DFT results

According to PBEsol, Cs2SnCl2I4 (space group I4/mmm, tetragonal) has a crystallographic density D_x of 4.468 g/cm³, a mean nearest-neighbour distance of 2.977 Å, an a of 8.039 Å, a c-axis lattice parameter of 11.08 Å and a mean nearest-neighbor distance d_NN(Cl) of 2.482 Å. At the PBEsol level, Hf2CoNi2PtSi4 (space group Cm, monoclinic) shows a crystallographic density D_x of 10.13 g/cm³, a mean nearest-neighbour distance of 2.371 Å, an a of 10.50 Å, a lattice parameter b of 3.749 Å, a c-axis lattice parameter of 7.491 Å and a conventional unit cell angle β of 110.9 degrees. According to PBEsol, AlGaO3 (space group R-3, rhombohedral) has a crystallographic density D_x of 5.258 g/cm³, a mean nearest-neighbour distance of 1.884 Å, an a of 4.886 Å, a c-axis lattice parameter of 13.26 Å and a mean bond length at the Al site for 6-fold coordination of 1.918 Å. At the PBEsol level, InGaPSb (space group Pm, monoclinic) shows a crystallographic density D_x of 5.215 g/cm³, a mean nearest-neighbour distance of 2.488 Å, an a of 7.342 Å, a lattice parameter b of 4.234 Å, a c-axis lattice parameter of 10.36 Å and a conventional unit cell angle β of 90.05 degrees. According to PBE, SrCaMg4 (space group P63mc, hexagonal) has a crystallographic density D_x of 2.089 g/cm³, a mean nearest-neighbour distance of 3.315 Å, an a of 6.366 Å, a c-axis lattice parameter of 10.19 Å, a mean bond length at the Ca site for 16-fold coordination of 3.746 Å and a mean bond length at the Sr site for 16-fold coordination of 3.747 Å. According to PBE, BaCaTiNbO6 (space group P4mm) has a crystallographic density D_x of 5.276 g/cm³, a mean nearest-neighbour distance of 2.139 Å, an a of 4.024 Å, a c-axis lattice parameter of 8.051 Å, a mean bond length at the Ba site for 12-fold coordination of 2.889 Å and a mean bond length at the Ca site for 12-fold coordination of 2.815 Å. At the PBE level, Ag10P2S8ICl3 (space group Cm, monoclinic) shows a crystallographic density D_x of 4.954 g/cm³, a mean nearest-neighbour distance of 2.365 Å, an a of 12.96 Å, a lattice parameter b of 15.00 Å, a c-axis lattice parameter of 6.477 Å and a conventional unit cell angle β of 119.8 degrees. According to PBEsol, CaSn3Se3S (space group Pm-3m, cubic) has a crystallographic density D_x of 5.413 g/cm³, a mean nearest-neighbour distance of 2.944 Å, an a of 5.887 Å, a mean bond length at the Se site for 6-fold coordination of 2.944 Å and a mean bond length at the S site for 6-fold coordination of 2.944 Å. At the PBEsol level, SnSi5Ge3C3 (space group Pm, monoclinic) shows a crystallographic density D_x of 4.379 g/cm³, a mean nearest-neighbour distance of 2.057 Å, an a of 6.149 Å, a lattice parameter b of 3.588 Å, a c-axis lattice parameter of 9.122 Å and a conventional unit cell angle β of 104.8 degrees. At the PBE level, Ge4Te3S (space group Pm-3m) shows a crystallographic density D_x of 5.713 g/cm³, a mean nearest-neighbour distance of 2.948 Å, an a of 5.897 Å, a mean bond length at the S site for 6-fold coordination of 2.948 Å and a mean bond length at the Te site for 6-fold coordination of 2.948 Å. According to LDA, Zr10SiAsSb6 (space group P-31m, trigonal) has a crystallographic density D_x of 8.031 g/cm³, a mean nearest-neighbour distance of 2.791 Å, an a of 8.503 Å, a c-axis lattice parameter of 5.766 Å, a mean bond length at the Si site for 8-fold coordination of 2.709 Å and a mean bond length at the As site for 8-fold coordination of 2.718 Å. According to PBEsol, In2AlGa2As5 (space group P1, triclinic) has a crystallographic density D_x of 5.165 g/cm³, a mean nearest-neighbour distance of 2.490 Å, an a of 5.836 Å, a lattice parameter b of 7.125 Å, a c-axis lattice parameter of 7.152 Å and a mean bond length at the Ga site for 4-fold coordination of 2.461 Å. According to PBE, In4P3N (space group P-43m, cubic) has a crystallographic density D_x of 4.997 g/cm³, a mean nearest-neighbour distance of 2.380 Å, an a of 5.730 Å, a mean bond length at the P site for 4-fold coordination of 2.558 Å and a mean bond length at the N site for 4-fold coordination of 2.273 Å. According to r2SCAN, AlIn2GaTe3Se (space group Immm, orthorhombic) has a crystallographic density D_x of 6.094 g/cm³, a mean nearest-neighbour distance of 2.873 Å, an a of 6.020 Å, a lattice parameter b of 6.036 Å, a c-axis lattice parameter of 11.82 Å and a mean bond length at the In site for 6-fold coordination of 2.998 Å. According to rVV10, SnPbGe2F8 (space group P1, triclinic) has a crystallographic density D_x of 5.370 g/cm³, a mean nearest-neighbour distance of 2.053 Å, an a of 4.418 Å, a lattice parameter b of 5.480 Å, a c-axis lattice parameter of 7.960 Å and a mean bond length at the Sn site for 4-fold coordination of 2.301 Å. At the PBE level, Cd4Se3Te (space group Amm2, orthorhombic) shows a crystallographic density D_x of 5.387 g/cm³, a mean nearest-neighbour distance of 2.707 Å, an a of 4.464 Å, a lattice parameter b of 8.922 Å, a c-axis lattice parameter of 12.60 Å and a mean bond length at the Se site for 4-fold coordination of 2.705 Å.